First-principles data

HISS gives Y on the Sn site (YSn) in rutile tin dioxide [P42/mnm] (N↑ − N↓ equivalent to 2 μB at q = +1 and 1 μB at q = 0) (remark: this method missed its lab check) an E(0/+1) - E_VBM of 0.95 eV and an E_CBM - E(0/+1) of 3.10 eV.

GGA-PBEsol predicts that scandium trialuminide [Pm-3m] (L12, pulled along [211], free to relax laterally and in shear) (remark: the same calculation in r2SCAN missed its lab check; in r2SCAN an instability sets in before the peak) has an ideal strength in tension (first peak of the true stress vs. strain curve) of 14.9 GPa.

HSE06 at r2SCAN's lattice gives B on the Be site (BBe) in wurtzite beryllium oxide (charge -1, Cs symmetry, atom: the defect's B, with 3 O and 2 Be as neighbours) an ω_E (stiffest axis, all other atoms clamped) of 891 cm^-1.

B2GP-PLYP-D3(BJ)//ωB97X-D3(BJ) gives the gas-phase dissociative electron attachment e⁻ + S(NHMe)(NEtMe) → S(NEtMe)⁻ + NHMe (remark: not checked against measurements) a thermodynamic threshold energy at 0 K of 1.02 eV.

PBEsol on r2SCAN geometries gives interstitial Zn (Zn_i) diffusion in TaTiN2 [I41/amd] (ordered alloy) (remark: not checked against measurements) a diffusion barrier along [100] of 0.70 eV, a migration barrier in all three dimensions of 0.80 eV and a formation energy of the highest transition state for Zn migration, referenced to bulk Zn of 9.98 eV.

r2SCAN with HSE06 band edges gives Er on C's site in Si2CN4 [Aea2] (remark: the carriers may be the host's own; a charge may not be stable; the host's gap may be too narrow; this method missed its lab check; 4f levels left out) an E(−2/−1) - E_VBM of 4.34 eV and an E_CBM - E(−2/−1) of 1.43 eV.

r2SCAN meta-GGA gives an O atom (bonded to 1 In and 2 Ga; to 2 In and 2 Ga without the defect; 3.27 Å from the defect) at an O vacancy holding one H (charge -1; as H on metal; the missing O was bonded to 1 In and 2 Ga; nearest metals Ga at 1.8 Å, In at 2.1 Å, Ga at 2.4 Å, In at 3.0 Å and Ga at 3.6 Å) in amorphous oxide of In and Ga in the atomic ratio 1:2 (remark: such values missed their lab check; a learned potential made the glass; it may ionize in a larger cell; metals trap two of the electrons, and in HSE06 such forms are almost never as stable as charge +1) a C_Q(¹⁷O) of -3.46 MHz and a quadrupole asymmetry parameter η of 0.13.

PBEsol on rescaled r2SCAN geometries gives a substrate-free layer, 1.41 nm thick, parallel to the (112) plane of HfAl3 [I4/mmm] (D0₂₂ (tI8) phase, 6-atomic-layer film, temperature 300 K, current flowing along [11-1]) (remark: not checked against measurements) a width-normalised Sharvin conductance G_Sh/W of 6.71 G₀/nm, a ballistic conductance per unit area of 0.369 ×10¹⁵ S/m², a ballistic conductance per unit area relative to bulk of 0.761 and a bulk-normalized conductivity (CRTA, same τ as bulk) of 0.440.

PBEsol on r2SCAN geometries gives vacancy-mediated migration of Ca in ditantalum nitride [P-31m] (occupying the Ta lattice site, associated with a missing Ta atom) (remark: the same calculation in r2SCAN missed its lab check) a diffusion activation energy at constant vacancy concentration of 3.68 eV.

HISS gives an N vacancy with added H near the interface of h-BN on monolayer MoS2 (1.8 Å into the h-BN from interface 1) (remark: one site in one model; includes a wider rearrangement of the stack; its depth differs with its charge; the same calculation in HSE06 missed its lab check) a (+2/0) charge transition level above the VBM of monolayer MoS2 of 1.10 eV.

HSE06 on r2SCAN geometries gives an O atom (bonded to 1 In and 2 Ga; 3.39 Å from the defect) at an O vacancy holding one H (charge +1; as H on metal; the missing O was bonded to 4 Ga; nearest metals Ga at 1.9 Å, Ga at 2.1 Å, Ga at 2.5 Å, Ga at 2.7 Å and Ga at 3.0 Å) in amorphous oxide of In and Ga in the atomic ratio 1:5 (remark: such values missed their lab check; a learned potential made the glass; the structure isn't a minimum in HSE06; includes a lasting rearrangement of the glass) a C_Q(¹⁷O) of 5.82 MHz.

PBEsol on HSE06 geometries predicts that a Be–Ge defect pair (BeGa–GeGa) in monoclinic gallium oxide (charge +1, spin 1/2, on the Ga site with 4 O at a mean 1.84 Å and the Ga site with 4 O at a mean 1.84 Å, about C1 symmetry, nucleus: O with 1 Be at 1.60 Å and 2 Ga at 1.84 to 1.95 Å, 2.65 Å from the atom with the most spin) has an isotropic hyperfine parameter a for ¹⁷O of -6.00 MHz, an axial component of the ¹⁷O hyperfine tensor, (A∥ − A_iso)/2 of -16.2 MHz, a ¹⁷O C_Q of 4.15 MHz and a spin density integrated over the atom's Voronoi cell of 0.104 electrons.

TASK on r2SCAN+rVV10 geometries gives a polar Pca2_1 Hf0.5Zr0.5O2(001) slab between the (110) faces of two tungsten electrodes shorted together (film thickness 8 cation layers, ordered cations, bcc W constrained to the film's in-plane lattice, abrupt junctions, one domain, P vs. cubic fluorite, top interface fully Sc-substituted in its last cation plane and deficient by 1/2 O per cation of that plane, P toward the bottom electrode) (remark: the same calculation in HSE06 missed its lab check) an electron barrier height for polarization directed away from the interface of 2.75 eV, a Schottky barrier for electrons Φ_Bn (P toward the contact) of 2.40 eV, a hole Schottky barrier height with polarization pointing away from the interface of 2.60 eV and a φ_Bp at the interface where P points from the film into the electrode of 2.95 eV.

r2SCAN molecular dynamics predicts that the oxygen recoil atom in IGZO (layered, ordered Ga/Zn sites, lattice constants b < a < c, 3 In + 1 Zn neighbours, 182 atoms, T = 0 K, PKA direction ≈3° from [-100], 30° from the nearest bond direction, impact parameter 1.1 Å on the In atom 1.9 Å along the path) (remark: this method missed its lab check in oxides; may be off, as a trajectory didn't conserve energy well; the damage is inferred, as a replacement chain ran right across the periodic cell; may depend on the k-points and the cell's size) has a threshold displacement energy for any permanent damage of 16.4 eV and a threshold displacement energy for Frenkel pair formation (not necessarily involving the struck atom) of 16.4 eV.

BEEF-vdW on rescaled rev-vdW-DF2 geometries gives Si-terminated C49-TiSi2(021) with one Ti atom 1.0 Å below the surface replaced by W (axis setting a < c < b) (remark: the same calculation in rev-vdW-DF2 missed its lab check on pure metals; the real surface would probably be partly covered by its own adatoms) an E_sub (W replacing Ti, solid W and Ti as references) of 1.09 eV and an energy change on moving the impurity to this site from an equivalent site 4.5 Å below the surface of -0.38 eV.

r2SCAN+rVV10 predicts that Ga-P co-doped m-Hf0.5Zr0.5O2 (P21/c), 6.25 cat% Ga and 6.25 cat% P (stress-free, Hf14Zr14Ga2P2O64 SQS supercell, one configuration) (remark: not checked against measurements) has a min(a_pc, b_pc, c_pc) of 5.089 Å, a median of the three pseudocubic lattice parameters of 5.143 Å and a longest pseudocubic lattice parameter of 5.347 Å.

HSE06 on r2SCAN geometries gives an O atom (bonded to 1 In and 2 Ga; 3.98 Å from the defect) at interstitial H (charge -1; as H on metal; nearest metals Ga at 1.8 Å, In at 1.9 Å, Ga at 2.2 Å, Ga at 3.2 Å and Ga at 3.3 Å) in a-InGaZnO (In:Ga:Zn = 1:4:1) (remark: such values missed their lab check; a learned potential made the glass; usually not the lowest form at this charge; includes a lasting rearrangement of the glass) a C_Q(¹⁷O) of 5.53 MHz.

r2SCAN meta-GGA gives a Ga–Nb defect pair (GaZr–NbZr) in monoclinic zirconia [P21/c] (energetically preferred configuration in each charge state) (remark: the pair may not be bound; not checked against measurements) a relaxation volume of the defect with charge -2, electron chemical potential at the VBM of 0.6 Å3 and an Ω_rel for q = -2 with E_F at the conduction-band minimum of 0.3 Å3.

TASK predicts that Si on Ga's site near the interface of Si3N4 on the polar faces of Al0.25Ga0.75N (3.9 Å into the Al0.25Ga0.75N from interface 2, the N face, (000-1), of Al0.25Ga0.75N against Si3N4, at a site bonded to 4 N) (remark: one site in one model; shallow levels aren't counted) has a stable charge state for E_F from E_V to E_C in Al0.25Ga0.75N of 1 e.

rev-vdW-DF2 + harmonic transition-state theory predicts that outward diffusion of O at the TiN(100) surface (O adlayer at 5.6 at./nm² (4 at./cell), only the most weakly held atom starting below the surface, from its energetically preferred site within a depth of 2.15 Å to its preferred surface site) (remark: not checked against measurements; a host atom moved far off its site; a lower route may have been missed) has a rate constant at 200 °C expressed as log₁₀(k/s⁻¹) of 9.5, a rate constant at 300 °C expressed as log₁₀(k/s⁻¹) of 10.1 and a rate constant at 400 °C expressed as log₁₀(k/s⁻¹) of 10.5.

r2SCAN+rVV10 predicts that the etch step (*Ge)2GeBr2 + H2O(g) → (*Ge)GeBr2(OH) + *GeH (H2O breaking the Ge-Ge back bond; once the site has reacted with 1 Br2) on Ge(100)-(2×1), with one Br on each dimer atom (1.28 nm² cell) (remark: not checked against measurements; includes the strain of a crowded layer; one ligand starts as a bridge to another atom) has an initial-state adsorption energy E_ad (negative for binding) of -0.35 eV.

CCSD(T)//ωB97X-D3(BJ) gives the gas-phase ligand exchange HfCl4 + BBr3 → HfBrCl3 + BBr2Cl (remark: not checked against measurements) a heat of reaction ΔH at 298 K of -8.7 kJ/mol.

ωB97M-V/C-PCM//B3LYP-D4 gives H3PO4-assisted hydrolysis of the Ge-H bond in GeH2(GeH3)-H, a Ge cluster model, in water (direct mechanism with no adduct intermediate, 3 additional explicit waters, etchant concentration 1 mol/L) (remark: this method missed its lab check) a ΔG_RC relative to isolated reactants (T = 25 °C) of 42.6 kJ/mol, a relative Gibbs free energy of the TS for Ge–O formation, Ge–H cleavage and 2 H transfers at 25 °C (separated reactants = 0) of 170.5 kJ/mol and a Gibbs energy ΔG of the post-reactive complex relative to the reactants at infinite separation (25 °C) of 40.5 kJ/mol.

r2SCAN on r2SCAN+rVV10 geometries predicts that 2H-stacked MoSe2 (P63/mmc) in which hafnium substitutes for 4.17% of the molybdenum atoms (impurity density 6.7×10²⁰ cm⁻³) (bulk layered structure, periodically repeated neutral impurities, r2SCAN+rVV10 lattice of the pure host, spin-orbit coupling not included) (remark: the same calculation in HSE06 missed its lab check) has a computed dopant-induced band-gap change ΔE_g between host-derived band edges of -0.060 eV.

HSE06 on r2SCAN geometries predicts that a Zn atom (bonded to 4 O; 2.60 Å from the defect) at interstitial H (charge -1; as a hydroxyl; nearest metals Zn at 2.5 Å, Ga at 2.5 Å, Zn at 2.6 Å, Ga at 2.7 Å and Zn at 2.8 Å) in amorphous oxide of Ga and Zn in the atomic ratio 1:2 (remark: such values missed their lab check; a learned potential made the glass; it may ionize in a larger cell; metals trap two of the electrons, and in HSE06 such forms are almost never as stable as charge +1) has a nuclear quadrupole coupling constant C_Q of ⁶⁷Zn of 13.8 MHz.

GGA-PBEsol gives Mo substituting for Al at the Σ3 (112)[1-10] symmetric tilt grain boundary in CsCl-type IrAl (one solute atom per 0.88 nm²) (remark: not checked against measurements) a solute segregation energy to the energetically preferred site from a substitutional site in bulk IrAl (negative if bound) of -1.14 eV.

HSE06 on r2SCAN geometries gives Sn-doped InN (P63mc, 2.78% of In sites substituted, 8.9×10²⁰ cm⁻³) (neutral dopants on a regular lattice, r2SCAN cell of the dopant-free crystal, SOC off) (remark: not checked against measurements) a n/N_D of 1 and a computed undoped band-gap energy E_g0 of 0.660 eV.

HSE06 hybrid DFT predicts that interstitial F in amorphous In-Ga-Zn oxide (In:Ga:Zn = 10:1:1) (at a site where it rests at charge -1 as a fluoride ion, with F bonded to In at 2.04 Å, In at 2.08 Å, Fermi level at the conduction band minimum, against ½F2) (remark: a learned potential made the glass; not checked against measurements; one site in one model) has a formation energy in charge state -1 of -2.96 eV.

HSE06 ΔSCF on r2SCAN+rVV10 geometries gives a Cl atom (bonded to Hf, and to Zn of the surface; one of 4 alike) of intact adsorbed HfCl4 on clean wurtzite ZnO(10-10) (adsorbate coverage of 0.75 per nm²) (remark: not checked against measurements) a Cl 2p3/2 XPS chemical shift referenced to the Cl atom bonded to Hf in the free HfCl4 molecule of -1.78 eV.

r2SCAN meta-GGA predicts that an In–Si defect pair (InHf–SiHf) in monoclinic hafnium oxide [P21/c] (energetically preferred configuration in each charge state) (remark: not checked against measurements) has a lowest diagonal component of the elastic dipole tensor in its principal axes, for charge state -1 and a Fermi level at the valence band edge (positive if it swells the crystal) of -13.2 eV, an intermediate principal value of the elastic dipole tensor (positive = expansive) for charge state -1, Fermi level at the VBM of 7.3 eV and a P_1 in the -1 charge state for E_F = E_v (elastic dipole principal values ordered P_1 ≥ P_2 ≥ P_3, positive for dilatation of the crystal) of 12.7 eV.

ωB97X-D3(BJ) gives the reactant complex of the gas-phase protolysis Pt(CH3)(cod)F + HF → Pt(cod)F2 + CH4 (singlet; cod: 1,5-cyclooctadiene) an entropy difference ΔS vs. free reactants (298 K, 1 bar) of -130.5 J/(mol K), a F–H bond length (additional bond between the reactants) of 1.48 Å, a Mayer bond order (MBO) of the additional F–H bond linking the reactants of 0.16 and a Hirshfeld fragment charge (first reactant) of 0.16 e.

rev-vdW-DF2 gives the band of the Mo-O stretch of O bonded to Mo and W (one mode per cell) at the reacting site after the step MoOCl4 → MoOCl3* + Cl* on bare W(110) (1.1 nm² cell) (remark: the product may have lower forms) an average bond length for the stretching mode of 1.960 Å.